DFT results

With DD-RSH-CAM, we obtain for a $\mathrm{Ni_{Si}}$ center in 4H-silicon carbide (Wyckoff 2b site, 4-fold coordinated by C, mean neighbour distance 1.89 Å) a distance from the Ni atom to its nearest neighbour, C (charge -2) of 2.04 Å and a displacement of the Ni atom from the lattice site (charge -2) of 0.05 Å.